Simulation summary

* Au2CuSbO4 [P1]: DFT-PBEsol calculated electronic band gap 0.00 eV
* La5Ga4 [C2/m]: DFT-HSE06 calculated electronic band gap 0.00 eV
* CsKCd2As2 [P3m1], on the lattice of CsKPb2As2: DFT (LDA) calculated electronic band gap 0.00 eV
* YGaO3 [Pm-3m]: DD-r2SCANH calculated electronic band gap 4.95 eV
* In2TiF6 [P-3m1], +2.4% uniaxial strain along [1-100]: N12-SX calculated electronic band gap 3.87 eV
* BaLuP2O8 [P-3m1], at 2 GPa: DFT-r2SCAN calculated electronic band gap 0.00 eV
* MgHg2SeTe2 [Immm]: HSEsol calculated electronic band gap 0.00 eV
* Nb3Ru4Cu [I4/mmm]: DFT-HSE06 calculated electronic band gap 0.00 eV
* K2PtBr6 [P4/mnc], +2.25% biaxial strain in the (001) plane: DFT-r2SCAN calculated electronic band gap 1.54 eV
* Kr [Fm-3m], at 4 GPa: M08-SO calculated electronic band gap 10.68 eV [experiment: Kr (solid) at ambient pressure: band gap = 11.6 eV (direct)]
* C14H10N2 [P2_1/c]: rVV10 calculated electronic band gap 2.48 eV
* Ti4ZnRh [P4/nmm]: BLYP calculated electronic band gap 0.00 eV